Simulation summary

Formula  Symmetry  Case  Functional  Result
tetragonal Mo3B2  No. 127  -  DFT (r2SCAN)  magnetic moment per atom 0.00 Bohr magnetons per atom
BaAlSi3  P63/mmc  -  a learned potential, on a structure that the potential relaxed and DFT didn't  volume after relaxation with a machine-learning interatomic potential instead of DFT 21.80 Å^3/atom; energy of formation ΔE_f from a machine-learned interatomic potential at the geometry optimized with that potential rather than DFT -0.057 eV per atom; energy relative to competing phases from a machine-learning potential, on a geometry optimized with the potential but not with DFT 255 meV atom⁻¹
cubic Ti3As  No. 223  wavelength: 800, thickness: 10  PBEsol, from the optical spectrum  Drude plasma energy ħω_p 4.10 eV
orthorhombic CsBeInF4  No. 62  -  r2SCAN+rVV10  E_f -2.93 eV per atom
orthorhombic K3NbSe4  No. 62  -  hybrid DFT (HSE06)  calculated direct gap E_g^dir 2.66 eV
cubic K2SiF6  -  -  DFT (r2SCAN)  static relative permittivity 5.0
Hg2WO4  C2/c  -  DFT (r2SCAN)  magnetic moment per atom 0.00 Bohr magnetons per atom
monoclinic KGaSe2  No. 15  -  r2SCAN+rVV10  V/N 29.1 Å^3/atom